Calculated properties

GGA-PBE gives damiaoite (PtIn2) ((001) biaxial strain, ε = -2%) a DOS near EF (about ±0.2 eV) of 0.393 states/eV per atom, a Fermi-surface average of vF of 11.00 10⁵ m/s, a strain energy per atom of 6.213 meV per atom and an average in-plane stress (tensile positive) of -2.231 GPa. GGA-PBE predicts that FeCoAgPb in F-43m (at p = 12 GPa) has an a-axis lattice constant of 6.238 Å, a ρ_calc of 11.76 g/cm³, a mean nearest-neighbour distance of 2.701 Å, a minimum first-shell distance around Ag of 2.701 Å, a longest Ag–neighbour distance in the first coordination sphere of 2.701 Å and a change in cell volume of -9.307 %. PET-OMat-S (machine-learned potential) gives GaAlNSb in Pmc21 a lowest q = 0 optical phonon frequency ν_opt (minus sign if imaginary) of 40.12 cm⁻¹. LDA gives Cu2SnS3 in Cc (-2.4% uniaxial strain along [010], other dimensions held) a mean nearest-neighbour distance of 2.251 Å, a minimum first-shell distance around Sn of 2.384 Å and a longest Sn–neighbour distance in the first coordination sphere of 2.484 Å.